Simulation summary

r2SCAN ΔSCF on r2SCAN+rVV10 geometries predicts that a surface Al atom (bonded to 2 F and 2 O; 2.4 Å below the surface's top heavy atom) of am-Al₂O₃ with a surface F concentration of 7.2 at./nm² (remark: its lab check passed, but had no case like this; one small patch, and a learned potential made the glass; the surface is metastable, as it has a lower form) has a XPS chemical shift of Al 2p3/2 from the substrate component of 0.76 eV, an initial-state part of BE(Al 2p3/2) − BE(substrate Al 2p3/2) of 0.21 eV and a final-state component of the Al 2p3/2 CLS (referenced to the substrate line) of 0.55 eV. HSE06 ΔSCF on r2SCAN+rVV10 geometries predicts that a surface Al atom (bonded to 3 N, and to O of the adsorbate; 0.1 Å above the adsorbate-free surface's top heavy atom) beside reacted EtOH (split into C2H5O (on Al) and H (on N)) on bare AlN(10-10) (coverage 1.08 per nm²) (remark: its lab check passed, but had no case like this; other products may be lower) has a XPS chemical shift of Al 2p3/2 from the substrate component of 0.39 eV.